Crystal & Symmetry & System & Theory & Result \\
\hline
monoclinic V8B8H & Pm & spin-unpolarized & DFT-r2SCAN & ρ 5.64 g/cm³; cohesive energy per atom 6.07 eV/atom; DOS at the Fermi level 0.289 per eV per atom \\
rhombohedral Rb4YSc3S8 & R-3m & - & DFT-r2SCAN & ρ 3.39 g/cm³; E_compound − E_competing phases 9 meV per atom; cohesive energy per atom 4.69 eV/atom \\
Mn3Pd2 & P2/m & - & r2SCAN+rVV10 & ρ 8.67 g/cm³; E_compound − E_competing phases 24 meV per atom; cohesive energy per atom 4.27 eV/atom; DOS at the Fermi level 0.25 per eV per atom \\
triclinic KTl7U2O10 & P1 & - & DFT-r2SCAN & ρ 8.83 g/cm³; cohesive energy per atom 4.64 eV/atom \\
orthorhombic Na2Li2ZnTeO6 & Fddd & - & DFT-r2SCAN & ρ 4.44 g/cm³; E_compound − E_competing phases 44 meV per atom; cohesive energy per atom 3.92 eV/atom \\
Zr2MoC3 & C2/m & - & DFT-r2SCAN & ρ 7.26 g/cm³; E_compound − E_competing phases 82 meV per atom; cohesive energy per atom 7.28 eV/atom; DOS at the Fermi level 0.35 per eV per atom \\
Pd5Hg & C2/m & - & DFT (LDA) & ρ 13.63 g/cm³; E_compound − E_competing phases 19 meV per atom; DOS at the Fermi level 1.51 per eV per atom \\
La5ThNbO12 & P1 & - & DFT-r2SCAN & ρ 6.64 g/cm³; cohesive energy per atom 7.17 eV/atom \\